Relaxed structures from a DFT study of these cases:
- WOCl4 adsorbed on a full inhibitor layer of aniline (bound by aniline + OH* → C6H6N* + H2O; 4.5 per nm²) on amorphous Al2O3 with 7.2 OH per nm²
- the reaction [C6H6N]* + WOCl4 → Cl* + [C6H6N]WOCl3 at a full inhibitor layer of aniline (bound by aniline + OH* → C6H6N* + H2O; 4.5 per nm²) on amorphous Al2O3 with 7.2 OH per nm²
- the reaction O-H* + WOCl4 → O-WOCl3* + HCl at a full inhibitor layer of aniline (bound by aniline + OH* → C6H6N* + H2O; 4.5 per nm²) on amorphous Al2O3 with 7.2 OH per nm²
- the reaction WOCl4 → WOCl3* + Cl* at a full inhibitor layer of aniline (bound by aniline + OH* → C6H6N* + H2O; 4.5 per nm²) on amorphous Al2O3 with 7.2 OH per nm²
- WOCl4 adsorbed on a full inhibitor layer of aniline (bound by aniline + OH* → C6H6N* + H2O; 4.5 per nm²), less one molecule per cell, on amorphous Al2O3 with 7.2 OH per nm²
- the reaction [C6H6N]* + WOCl4 → Cl* + [C6H6N]WOCl3 at a full inhibitor layer of aniline (bound by aniline + OH* → C6H6N* + H2O; 4.5 per nm²), less one molecule per cell, on amorphous Al2O3 with 7.2 OH per nm²
- the reaction O-H* + WOCl4 → O-WOCl3* + HCl at a full inhibitor layer of aniline (bound by aniline + OH* → C6H6N* + H2O; 4.5 per nm²), less one molecule per cell, on amorphous Al2O3 with 7.2 OH per nm²
- the reaction WOCl4 → WOCl3* + Cl* at a full inhibitor layer of aniline (bound by aniline + OH* → C6H6N* + H2O; 4.5 per nm²), less one molecule per cell, on amorphous Al2O3 with 7.2 OH per nm²

They can include metastable forms and reference structures, such as a clean host or a free molecule. Learned potentials proposed many of the starting structures, and made any amorphous part.

A slab (Al36C30Cl4H39N5O57W), relaxed in r2SCAN+rVV10 with the first 52 atoms held:
172
Lattice="10.3634 0 0 -0.0736 10.699 0 0 0 32.5" pbc="T T F"
H 0.559 4.656 6
H 9.607 0.713 6.199
H 5.632 10.403 6.731
O 0.467 5.129 6.829
O 9.748 10.666 6.761
H 9.216 6.821 7.071
O 5.081 10.394 7.52
H 5.85 3.325 7.611
H 1.074 0.032 7.696
O 8.667 6.339 7.703
O 9.895 2.857 7.856
O 7.309 9.059 7.923
O 7.394 1.112 8.008
O 5.21 2.731 8.013
O 2.407 3.369 8.13
Al 9.449 4.684 8.081
Al 1.776 5.05 8.104
O 2.843 6.349 8.106
Al 8.641 10.293 8.097
O 1.708 0.529 8.281
Al 1.059 2.227 8.485
Al 5.694 1.061 8.626
O 7.882 4.029 8.639
O 9.609 8.793 8.656
Al 8.473 2.212 8.85
Al 5.698 9.097 8.78
Al 8.071 7.672 8.858
O 3.776 9.044 9.201
Al 3.864 3.176 9.336
O 0.419 4.942 9.326
O 9.387 0.712 9.424
Al 3.141 7.388 9.432
O 4.031 1.361 9.509
O 6.329 7.542 9.528
Al 2.936 10.63 9.5
O 5.972 10.427 9.972
Al 6.879 4.149 10.114
O 0.801 2.328 10.245
O 5.134 4.168 10.174
Al 10.305 8.272 10.16
O 1.593 7.613 10.329
O 9.011 7.104 10.36
O 7.605 2.534 10.503
O 2.728 4.054 10.619
Al 0.226 0.58 10.739
O 4.096 6.629 10.674
Al 0.954 4.024 10.781
O 1.936 10.629 10.955
O 7.274 5.504 11.122
Al 5.875 6.843 11.183
O 9.971 9.604 11.252
Al 4.009 4.947 11.604
Al 5.868 10.109 11.639
Al 8.895 5.932 11.712
O 10.072 4.551 11.957
Al 7.997 1.805 12.089
Al 1.992 7.285 12.082
O 9.722 1.315 12.207
O 6.368 8.457 12.215
O 4.379 10.553 12.507
O 6.871 0.529 12.593
O 2.493 5.663 12.566
O 5.243 5.956 12.614
O 0.284 7.428 12.663
Al 2.54 10.397 12.685
O 4.472 3.583 12.781
Al 10.095 9.125 12.903
O 7.573 3.111 13.15
O 2.742 8.546 13.069
O 2.311 1.421 13.324
O 8.635 5.925 13.518
O 0.87 10.241 13.533
Al 0.355 1.223 13.728
Al 5.989 3.377 13.749
Al 3.511 2.54 13.803
Al 9.737 4.347 13.828
Al 7.093 8.55 13.903
Al 5.401 0.235 14.027
O 8.839 8.577 13.975
Al 2.283 5.41 14.296
Al 5.161 6.176 14.312
O 0.266 2.89 14.371
O 5.085 1.918 14.49
O 0.583 5.518 14.538
Al 9.967 7.035 14.474
H 1.644 3.362 14.828
O 2.61 3.733 14.788
O 6.511 7.168 14.795
O 6.666 10.032 14.849
O 6.03 4.726 14.91
O 3.519 6.581 14.869
Al 2.875 8.337 14.949
O 3.981 9.914 14.921
O 9.381 0.892 14.96
Al 7.653 5.603 15.099
O 1.024 8.045 15.164
O 8.66 4.128 15.307
Al 8.093 0.054 15.82
Al 9.297 2.543 15.817
H 4.065 9.95 15.892
H 6.774 2.131 16.003
H 2.011 1.589 16.063
N 8.879 6.718 16.087
H 0.945 8.086 16.129
H 8.486 7.635 16.329
N 7.527 1.736 16.563
N 2.943 8.574 16.856
H 1.063 6.244 17.034
H 4.742 6.576 17.008
N 8.748 9.608 17.03
H 4.037 0.699 17.139
C 2.034 1.461 17.139
H 9.761 9.666 17.063
H 2.424 9.396 17.162
C 9.296 6.134 17.346
N 10.262 2.608 17.368
H 5.352 3.035 17.41
H 6.175 9.36 17.632
C 3.165 0.929 17.744
C 0.263 5.974 17.713
C 0.958 1.94 17.918
C 7.147 1.967 17.928
C 4.246 6.811 17.941
H 7.255 5.887 17.963
C 3.296 7.846 17.979
H 9.731 3.063 18.106
C 5.975 2.664 18.22
C 8.297 5.734 18.233
C 8.233 9.224 18.267
C 6.849 9.16 18.464
H 8.839 0.95 18.774
C 7.933 1.499 18.982
C 0.59 5.439 18.956
H 5.368 5.366 19.036
C 3.235 0.744 19.119
C 4.609 6.135 19.093
H 1.632 5.317 19.226
C 2.725 8.148 19.233
H 10.152 8.957 19.199
C 1.043 1.736 19.314
H 1.991 8.945 19.291
C 9.077 8.928 19.345
C 5.58 2.856 19.54
C 8.616 5.198 19.471
H 4.125 0.33 19.575
H 4.642 3.356 19.746
C 6.33 8.861 19.714
C 9.952 5.055 19.838
H 5.258 8.834 19.849
C 2.144 1.132 19.892
H 0.225 2.08 19.939
H 7.825 4.893 20.146
C 7.544 1.711 20.297
C 4.047 6.455 20.325
C 3.096 7.469 20.381
C 6.363 2.385 20.586
C 8.551 8.606 20.585
H 10.204 4.638 20.805
C 7.173 8.581 20.783
H 2.163 0.979 20.965
H 8.164 1.32 21.097
H 4.366 5.941 21.222
O 2.667 3.852 21.251
H 2.639 7.735 21.328
H 9.224 8.375 21.403
H 6.048 2.53 21.613
H 6.76 8.338 21.754
W 2.369 3.762 22.895
Cl 0.352 2.651 22.982
Cl 1.19 5.672 23.367
Cl 3.33 1.78 23.546
Cl 4.198 4.796 23.824

A slab (Al36C30Cl4H39N5O57W), relaxed in r2SCAN+rVV10 with the first 52 atoms held:
172
Lattice="10.3634 0 0 -0.0736 10.699 0 0 0 32.5" pbc="T T F"
H 0.559 4.656 6
H 9.607 0.713 6.199
H 5.632 10.403 6.731
O 0.467 5.129 6.829
O 9.748 10.666 6.761
H 9.216 6.821 7.071
O 5.081 10.394 7.52
H 5.85 3.325 7.611
H 1.074 0.032 7.696
O 8.667 6.339 7.703
O 9.895 2.857 7.856
O 7.309 9.059 7.923
O 7.394 1.112 8.008
O 5.21 2.731 8.013
O 2.407 3.369 8.13
Al 9.449 4.684 8.081
Al 1.776 5.05 8.104
O 2.843 6.349 8.106
Al 8.641 10.293 8.097
O 1.708 0.529 8.281
Al 1.059 2.227 8.485
Al 5.694 1.061 8.626
O 7.882 4.029 8.639
O 9.609 8.793 8.656
Al 8.473 2.212 8.85
Al 5.698 9.097 8.78
Al 8.071 7.672 8.858
O 3.776 9.044 9.201
Al 3.864 3.176 9.336
O 0.419 4.942 9.326
O 9.387 0.712 9.424
Al 3.141 7.388 9.432
O 4.031 1.361 9.509
O 6.329 7.542 9.528
Al 2.936 10.63 9.5
O 5.972 10.427 9.972
Al 6.879 4.149 10.114
O 0.801 2.328 10.245
O 5.134 4.168 10.174
Al 10.305 8.272 10.16
O 1.593 7.613 10.329
O 9.011 7.104 10.36
O 7.605 2.534 10.503
O 2.728 4.054 10.619
Al 0.226 0.58 10.739
O 4.096 6.629 10.674
Al 0.954 4.024 10.781
O 1.936 10.629 10.955
O 7.274 5.504 11.122
Al 5.875 6.843 11.183
O 9.971 9.604 11.252
Al 4.009 4.947 11.604
Al 5.867 10.11 11.639
Al 8.894 5.932 11.712
O 10.071 4.552 11.955
Al 7.997 1.805 12.09
Al 1.993 7.285 12.082
O 9.721 1.313 12.206
O 6.368 8.459 12.216
O 4.38 10.556 12.509
O 6.87 0.53 12.593
O 2.493 5.664 12.567
O 5.243 5.957 12.613
O 0.286 7.428 12.664
Al 2.541 10.398 12.683
O 4.472 3.584 12.784
Al 10.097 9.125 12.904
O 7.571 3.111 13.148
O 2.743 8.547 13.069
O 2.314 1.421 13.327
O 8.635 5.926 13.516
O 0.873 10.241 13.531
Al 0.359 1.224 13.725
Al 3.512 2.541 13.809
Al 5.989 3.376 13.753
Al 9.737 4.349 13.825
Al 7.095 8.554 13.905
Al 5.41 0.237 14.026
O 8.841 8.577 13.974
Al 2.282 5.41 14.298
Al 5.161 6.179 14.31
O 0.267 2.892 14.36
O 5.087 1.918 14.493
O 0.582 5.519 14.54
Al 9.966 7.035 14.475
H 1.649 3.363 14.838
O 2.612 3.735 14.792
O 6.509 7.171 14.792
O 6.027 4.729 14.911
O 3.52 6.582 14.871
Al 2.878 8.337 14.949
O 4.002 9.899 14.922
O 6.677 10.04 14.851
O 9.394 0.892 14.966
Al 7.651 5.602 15.096
O 1.026 8.044 15.164
O 8.659 4.127 15.303
Al 8.104 0.057 15.827
Al 9.314 2.549 15.814
H 4.109 9.924 15.891
H 2.023 1.528 16.046
H 6.785 2.147 16.068
N 8.869 6.72 16.083
H 0.94 8.1 16.127
H 8.477 7.638 16.318
N 7.558 1.737 16.591
N 2.941 8.588 16.856
N 8.748 9.597 17.03
H 4.064 0.683 17.132
C 2.073 1.477 17.129
H 1.031 6.258 17.079
H 4.538 6.424 17.072
H 2.463 9.443 17.14
H 9.76 9.653 17.077
N 10.311 2.654 17.342
C 9.26 6.138 17.351
H 5.415 3.007 17.568
H 6.168 9.335 17.595
C 3.212 0.969 17.741
C 0.22 5.989 17.745
C 1.021 2.016 17.901
H 7.204 5.879 17.928
C 7.24 1.942 17.977
C 4.076 6.743 17.997
C 3.224 7.862 17.998
H 9.791 3.134 18.072
C 8.244 5.734 18.218
C 6.083 2.629 18.339
C 8.217 9.196 18.256
C 6.831 9.124 18.433
H 8.981 0.926 18.718
C 8.081 1.461 18.981
C 0.523 5.467 19
C 3.314 0.871 19.123
H 5.07 5.245 19.139
C 4.378 6.077 19.173
C 2.68 8.256 19.24
H 10.124 8.915 19.209
C 1.14 1.903 19.305
H 1.56 5.357 19.294
C 9.047 8.884 19.34
H 2.031 9.124 19.271
C 8.541 5.207 19.463
H 4.207 0.466 19.581
C 5.757 2.796 19.681
C 6.296 8.799 19.671
H 5.222 8.769 19.791
C 2.25 1.327 19.896
H 0.337 2.287 19.924
H 4.827 3.284 19.945
C 9.869 5.077 19.86
H 7.739 4.898 20.122
C 7.759 1.644 20.317
C 3.847 6.487 20.394
C 2.989 7.585 20.41
C 8.506 8.538 20.567
C 6.591 2.307 20.677
C 7.125 8.504 20.746
H 10.106 4.666 20.833
H 2.293 1.247 20.976
H 8.421 1.246 21.078
H 4.112 5.978 21.311
H 2.562 7.929 21.345
H 9.168 8.294 21.389
H 6.329 2.431 21.721
H 6.7 8.243 21.707
O 0.481 2.737 22.474
Cl 3.584 3.402 22.613
Cl 1.452 5.678 22.937
W 1.498 3.475 23.584
Cl 2.201 1.729 24.893
Cl 0.131 4.076 25.316

A slab (Al36C30Cl4H39N5O57W), relaxed in r2SCAN+rVV10 with the first 52 atoms held:
172
Lattice="10.3634 0 0 -0.0736 10.699 0 0 0 32.5" pbc="T T F"
H 0.559 4.656 6
H 9.607 0.713 6.199
H 5.632 10.403 6.731
O 0.467 5.129 6.829
O 9.748 10.666 6.761
H 9.216 6.821 7.071
O 5.081 10.394 7.52
H 5.85 3.325 7.611
H 1.074 0.032 7.696
O 8.667 6.339 7.703
O 9.895 2.857 7.856
O 7.309 9.059 7.923
O 7.394 1.112 8.008
O 5.21 2.731 8.013
O 2.407 3.369 8.13
Al 9.449 4.684 8.081
Al 1.776 5.05 8.104
O 2.843 6.349 8.106
Al 8.641 10.293 8.097
O 1.708 0.529 8.281
Al 1.059 2.227 8.485
Al 5.694 1.061 8.626
O 7.882 4.029 8.639
O 9.609 8.793 8.656
Al 8.473 2.212 8.85
Al 5.698 9.097 8.78
Al 8.071 7.672 8.858
O 3.776 9.044 9.201
Al 3.864 3.176 9.336
O 0.419 4.942 9.326
O 9.387 0.712 9.424
Al 3.141 7.388 9.432
O 4.031 1.361 9.509
O 6.329 7.542 9.528
Al 2.936 10.63 9.5
O 5.972 10.427 9.972
Al 6.879 4.149 10.114
O 0.801 2.328 10.245
O 5.134 4.168 10.174
Al 10.305 8.272 10.16
O 1.593 7.613 10.329
O 9.011 7.104 10.36
O 7.605 2.534 10.503
O 2.728 4.054 10.619
Al 0.226 0.58 10.739
O 4.096 6.629 10.674
Al 0.954 4.024 10.781
O 1.936 10.629 10.955
O 7.274 5.504 11.122
Al 5.875 6.843 11.183
O 9.971 9.604 11.252
Al 4.009 4.947 11.604
Al 5.866 10.11 11.639
Al 8.895 5.932 11.713
O 10.071 4.55 11.957
Al 7.997 1.804 12.09
Al 1.992 7.285 12.082
O 9.722 1.315 12.206
O 6.367 8.457 12.215
O 4.378 10.555 12.507
O 6.87 0.53 12.592
O 2.492 5.663 12.564
O 5.243 5.956 12.613
O 0.284 7.428 12.663
Al 2.538 10.398 12.684
O 4.473 3.583 12.781
Al 10.095 9.125 12.904
O 2.741 8.547 13.068
O 7.573 3.11 13.15
O 2.309 1.422 13.322
O 8.634 5.924 13.517
O 0.87 10.241 13.534
Al 0.354 1.223 13.728
Al 5.989 3.376 13.75
Al 3.51 2.54 13.802
Al 9.735 4.347 13.827
Al 7.093 8.55 13.903
Al 5.401 0.234 14.028
O 8.839 8.576 13.974
Al 2.282 5.41 14.295
Al 5.162 6.175 14.311
O 0.264 2.889 14.374
O 5.084 1.918 14.489
O 0.582 5.517 14.536
Al 9.967 7.035 14.473
H 1.643 3.363 14.827
O 2.609 3.734 14.785
O 6.511 7.167 14.793
O 6.667 10.033 14.848
O 6.029 4.726 14.91
O 3.519 6.581 14.864
Al 2.877 8.337 14.948
O 3.987 9.908 14.92
O 9.378 0.892 14.959
Al 7.652 5.604 15.101
O 1.026 8.044 15.164
O 8.659 4.129 15.307
Al 8.091 0.055 15.823
Al 9.294 2.543 15.814
H 4.077 9.937 15.892
H 2.005 1.599 16.047
H 6.771 2.133 16.011
N 8.88 6.718 16.086
H 0.951 8.077 16.13
H 8.486 7.633 16.33
N 7.526 1.737 16.567
N 2.95 8.57 16.856
H 1.063 6.233 17.037
H 4.748 6.57 16.993
N 8.746 9.607 17.031
H 4.041 0.715 17.107
C 2.035 1.463 17.122
H 9.759 9.664 17.066
H 2.434 9.391 17.169
C 9.294 6.13 17.345
N 10.26 2.598 17.37
H 5.354 3.037 17.423
H 6.172 9.356 17.626
C 3.171 0.934 17.717
C 0.26 5.965 17.714
C 0.961 1.931 17.91
C 7.147 1.963 17.935
C 4.252 6.797 17.927
H 7.251 5.893 17.96
C 3.303 7.832 17.974
H 9.726 3.04 18.113
C 5.977 2.66 18.231
C 8.293 5.732 18.231
C 8.229 9.219 18.265
C 6.844 9.153 18.459
H 8.838 0.94 18.775
C 7.933 1.489 18.986
H 5.374 5.342 19.009
C 0.583 5.425 18.956
C 3.246 0.736 19.091
C 4.616 6.112 19.074
H 1.624 5.297 19.228
C 2.732 8.124 19.231
H 10.146 8.949 19.2
C 1.052 1.718 19.305
H 1.999 8.921 19.296
C 9.071 8.92 19.344
H 4.139 0.321 19.54
C 8.608 5.194 19.468
C 5.582 2.844 19.552
C 6.324 8.849 19.707
H 4.645 3.345 19.762
C 9.942 5.043 19.836
H 5.25 8.821 19.84
C 2.157 1.111 19.872
H 0.238 2.057 19.937
H 7.815 4.893 20.143
C 7.544 1.693 20.302
C 4.056 6.422 20.308
C 3.104 7.436 20.373
C 6.363 2.366 20.596
C 8.543 8.593 20.582
H 10.192 4.625 20.804
C 7.164 8.566 20.777
H 2.181 0.951 20.944
H 8.164 1.299 21.1
O 2.632 3.845 21.224
H 4.371 5.9 21.201
H 2.647 7.693 21.323
H 9.214 8.359 21.401
H 6.048 2.505 21.623
H 6.749 8.319 21.746
W 2.35 3.728 22.871
Cl 0.33 2.613 22.959
Cl 1.172 5.631 23.389
Cl 3.318 1.735 23.489
Cl 4.189 4.754 23.798

A slab (Al36C30Cl4H39N5O57W), relaxed in r2SCAN+rVV10 with the first 52 atoms held:
172
Lattice="10.3634 0 0 -0.0736 10.699 0 0 0 32.5" pbc="T T F"
H 0.559 4.656 6
H 9.607 0.713 6.199
H 5.632 10.403 6.731
O 0.467 5.129 6.829
O 9.748 10.666 6.761
H 9.216 6.821 7.071
O 5.081 10.394 7.52
H 5.85 3.325 7.611
H 1.074 0.032 7.696
O 8.667 6.339 7.703
O 9.895 2.857 7.856
O 7.309 9.059 7.923
O 7.394 1.112 8.008
O 5.21 2.731 8.013
O 2.407 3.369 8.13
Al 9.449 4.684 8.081
Al 1.776 5.05 8.104
O 2.843 6.349 8.106
Al 8.641 10.293 8.097
O 1.708 0.529 8.281
Al 1.059 2.227 8.485
Al 5.694 1.061 8.626
O 7.882 4.029 8.639
O 9.609 8.793 8.656
Al 8.473 2.212 8.85
Al 5.698 9.097 8.78
Al 8.071 7.672 8.858
O 3.776 9.044 9.201
Al 3.864 3.176 9.336
O 0.419 4.942 9.326
O 9.387 0.712 9.424
Al 3.141 7.388 9.432
O 4.031 1.361 9.509
O 6.329 7.542 9.528
Al 2.936 10.63 9.5
O 5.972 10.427 9.972
Al 6.879 4.149 10.114
O 0.801 2.328 10.245
O 5.134 4.168 10.174
Al 10.305 8.272 10.16
O 1.593 7.613 10.329
O 9.011 7.104 10.36
O 7.605 2.534 10.503
O 2.728 4.054 10.619
Al 0.226 0.58 10.739
O 4.096 6.629 10.674
Al 0.954 4.024 10.781
O 1.936 10.629 10.955
O 7.274 5.504 11.122
Al 5.875 6.843 11.183
O 9.971 9.604 11.252
Al 4.009 4.947 11.604
Al 5.88 10.116 11.633
Al 8.899 5.936 11.716
O 10.034 4.519 11.939
Al 8.029 1.811 12.085
Al 1.983 7.26 12.079
O 9.74 1.294 12.246
O 6.378 8.462 12.209
O 4.383 10.544 12.49
O 6.864 0.573 12.561
O 2.505 5.664 12.594
O 5.247 5.953 12.608
O 0.251 7.401 12.625
O 4.535 3.547 12.721
Al 2.538 10.375 12.676
Al 10.094 9.105 12.9
O 2.741 8.53 13.049
O 7.669 3.12 13.196
O 2.303 1.399 13.266
O 8.586 5.9 13.531
O 0.874 10.2 13.561
Al 3.538 2.5 13.717
Al 6.025 3.364 13.72
Al 0.38 1.18 13.789
Al 9.642 4.277 13.806
Al 7.089 8.54 13.895
Al 5.398 0.235 14.003
O 8.84 8.555 13.98
Al 5.158 6.168 14.302
O 0.199 2.849 14.431
Al 2.244 5.409 14.35
O 0.515 5.464 14.427
O 5.112 1.915 14.458
Al 9.949 6.988 14.452
O 2.592 3.693 14.599
H 1.648 3.313 14.701
O 6.491 7.173 14.799
O 6.682 10.054 14.783
O 6.043 4.717 14.879
O 3.538 6.578 14.877
Al 2.893 8.315 14.925
O 3.984 9.903 14.892
O 9.407 0.835 15.088
Al 7.643 5.602 15.122
O 1.043 7.938 15.106
O 8.663 4.132 15.407
Al 8.052 0.02 15.862
H 6.951 2.146 15.94
Al 9.322 2.528 15.871
H 3.966 10.06 15.853
N 8.817 6.778 16.106
H 1.019 7.983 16.074
H 8.377 7.71 16.166
Cl 1.945 1.084 16.459
N 7.589 1.738 16.627
N 2.807 8.643 16.822
H 5.914 3.725 16.908
H 2.246 9.485 16.943
H 5.705 10.053 16.901
Cl 1.706 5.113 16.99
N 8.257 9.418 17.106
O 3.619 3.124 17.212
H 9.171 9.14 17.434
C 9.022 6.493 17.509
N 10.294 2.877 17.575
H 4.595 6.725 17.595
H 7.083 5.587 17.706
H 0.592 7.438 17.749
H 9.99 3.837 17.772
H 0.032 0.194 17.873
C 7.04 2.193 17.882
C 6.169 3.272 17.857
C 6.018 9.819 17.911
W 2.145 2.984 18.009
C 3.075 8.17 18.095
C 7.314 9.357 18.139
C 7.99 5.885 18.223
C 10.127 6.936 18.233
C 4.027 7.185 18.398
C 10.264 0.726 18.802
C 10.15 2.12 18.784
H 4.204 10.509 18.753
H 4.847 4.533 18.94
C 5.565 3.731 19.015
H 1.708 9.562 18.955
C 5.163 10.068 18.964
C 7.312 1.603 19.111
H 7.929 0.726 19.174
C 2.403 8.762 19.177
C 7.643 8.969 19.441
Cl 2.867 1.504 19.625
C 8.061 5.701 19.597
C 10.222 6.722 19.604
H 8.609 8.53 19.63
C 4.293 6.862 19.722
Cl 2.225 4.411 19.855
H 5.083 6.157 19.945
C 10.256 0.052 20.009
C 9.971 2.8 19.996
H 9.834 3.872 19.978
H -0.067 9.677 20.022
H 7.238 5.227 20.112
H 0.752 7.043 20.119
C 5.846 3.15 20.241
C 6.735 2.089 20.277
C 9.187 6.112 20.293
C 5.535 9.789 20.269
C 2.651 8.411 20.491
C 6.765 9.185 20.491
C 3.603 7.443 20.779
H 5.353 3.503 21.14
H 4.866 10.011 21.088
C 10.118 0.739 21.209
H 6.96 1.588 21.21
C 9.961 2.117 21.197
H 2.115 8.918 21.288
H 9.257 5.961 21.365
H 7.062 8.896 21.495
H 3.835 7.172 21.801
H 10.123 0.196 22.147
H 9.828 2.667 22.12

A slab (Al36C24ClH33N4O56), relaxed in r2SCAN+rVV10 with the first 52 atoms held:
154
Lattice="10.3634 0 0 -0.0736 10.699 0 0 0 32.5" pbc="T T F"
H 0.559 4.656 6
H 9.607 0.713 6.199
H 5.632 10.403 6.731
O 0.467 5.129 6.829
O 9.748 10.666 6.761
H 9.216 6.821 7.071
O 5.081 10.394 7.52
H 5.85 3.325 7.611
H 1.074 0.032 7.696
O 8.667 6.339 7.703
O 9.895 2.857 7.856
O 7.309 9.059 7.923
O 7.394 1.112 8.008
O 5.21 2.731 8.013
O 2.407 3.369 8.13
Al 9.449 4.684 8.081
Al 1.776 5.05 8.104
O 2.843 6.349 8.106
Al 8.641 10.293 8.097
O 1.708 0.529 8.281
Al 1.059 2.227 8.485
Al 5.694 1.061 8.626
O 7.882 4.029 8.639
O 9.609 8.793 8.656
Al 8.473 2.212 8.85
Al 5.698 9.097 8.78
Al 8.071 7.672 8.858
O 3.776 9.044 9.201
Al 3.864 3.176 9.336
O 0.419 4.942 9.326
O 9.387 0.712 9.424
Al 3.141 7.388 9.432
O 4.031 1.361 9.509
O 6.329 7.542 9.528
Al 2.936 10.63 9.5
O 5.972 10.427 9.972
Al 6.879 4.149 10.114
O 0.801 2.328 10.245
O 5.134 4.168 10.174
Al 10.305 8.272 10.16
O 1.593 7.613 10.329
O 9.011 7.104 10.36
O 7.605 2.534 10.503
O 2.728 4.054 10.619
Al 0.226 0.58 10.739
O 4.096 6.629 10.674
Al 0.954 4.024 10.781
O 1.936 10.629 10.955
O 7.274 5.504 11.122
Al 5.875 6.843 11.183
O 9.971 9.604 11.252
Al 4.009 4.947 11.604
Al 5.894 10.094 11.635
Al 8.888 5.958 11.703
Al 8.044 1.701 12.048
O 10.102 4.637 11.959
Al 1.993 7.303 12.099
O 9.761 1.305 12.175
O 6.334 8.41 12.177
O 7.069 0.355 12.506
O 4.414 10.567 12.49
O 2.481 5.656 12.581
O 5.243 5.933 12.603
O 0.315 7.52 12.747
Al 2.546 10.41 12.729
O 4.45 3.575 12.791
Al 10.062 9.213 12.915
O 2.792 8.53 13.074
O 2.237 1.526 13.16
O 7.534 2.808 13.394
O 8.667 6.021 13.499
O 0.888 10.263 13.551
Al 0.403 1.257 13.752
Al 3.421 2.56 13.794
Al 5.909 3.339 13.812
Al 7.051 8.581 13.834
Al 9.848 4.535 13.853
O 8.797 8.669 13.995
Al 5.139 0.188 14.127
O 10.335 2.912 14.192
Al 2.312 5.45 14.319
Al 5.147 6.191 14.293
O 4.975 1.902 14.506
Al 9.997 7.167 14.527
O 0.636 5.635 14.619
O 9.195 0.83 14.746
O 6.498 7.192 14.747
O 6.439 9.985 14.819
O 3.465 10.235 14.766
Al 8.638 2.546 14.938
O 2.754 3.82 14.89
O 6.031 4.745 14.884
O 3.527 6.619 14.86
Al 2.878 8.398 14.975
Al 7.639 5.715 15.07
O 8.64 4.275 15.267
O 1.05 8.143 15.287
H 3.045 0.127 15.415
H 2.201 3.362 15.568
Al 7.95 0.03 15.681
H 6.362 1.988 16.087
N 8.853 6.832 16.083
H 0.951 8.215 16.246
Cl 1.806 1.329 16.292
N 7.343 1.789 16.26
H 8.45 7.75 16.304
N 3.343 8.6 16.781
H 0.989 6.143 16.993
H 4.602 6.209 16.996
N 8.642 9.735 16.98
H 9.647 9.885 16.978
H 3.111 9.537 17.099
C 9.238 6.281 17.367
H 9.742 1.96 17.456
C 7.59 2.04 17.655
C 0.192 6.003 17.709
H 6.116 9.281 17.691
C 4.147 6.568 17.909
C 3.457 7.794 17.907
C 8.897 2.062 18.134
H 7.2 6.302 18.058
H 5.505 2.156 18.164
C 8.23 6.062 18.308
C 8.194 9.42 18.263
C 6.525 2.179 18.54
C 6.832 9.21 18.508
H 4.875 4.907 19.038
C 0.501 5.536 18.983
C 4.309 5.833 19.076
C 2.921 8.22 19.14
H 10.156 9.433 19.143
H 1.535 5.336 19.234
H 2.382 9.163 19.173
C 9.096 9.28 19.325
C 9.128 2.164 19.497
C 8.54 5.611 19.58
C 6.394 8.875 19.781
H 10.149 2.161 19.86
C 6.767 2.296 19.902
C 9.863 5.354 19.924
H 5.338 8.704 19.946
H 7.745 5.467 20.301
C 3.785 6.278 20.285
C 3.083 7.48 20.3
C 8.067 2.271 20.387
H 5.93 2.384 20.586
C 8.65 8.941 20.591
C 7.294 8.738 20.83
H 10.108 5 20.919
H 3.92 5.703 21.192
H 2.656 7.848 21.226
H 9.368 8.828 21.395
H 8.253 2.34 21.452
H 6.944 8.464 21.818

A molecule (C6Cl3H6NOW), relaxed in r2SCAN+rVV10:
18
C6Cl3H6NOW
N 1.254 0.584 -0.203
C 0.172 -0.101 0.328
C -1.058 -0.179 -0.34
C -2.103 -0.89 0.226
C -1.952 -1.52 1.456
C -0.736 -1.436 2.129
C 0.318 -0.735 1.574
H 2.025 0.622 0.455
H -1.193 0.317 -1.291
H -3.049 -0.944 -0.298
H -2.778 -2.068 1.892
H -0.61 -1.919 3.089
H 1.268 -0.67 2.094
W 1.541 1.505 -1.918
O 0.647 0.512 -2.933
Cl 3.729 0.768 -1.622
Cl 0.036 3.11 -1.275
Cl 2.49 3.042 -3.364
